Computed values

Formula, Space group, Case, Method, Remark, Defect formation enthalpy ΔHf [eV]
Ta4CN, C2/m, "neutral H interstitial, 36-atom cell, from the pure elements", HSE06 hybrid DFT, doubtful: it includes the strain energy of another functional's geometry, 0.17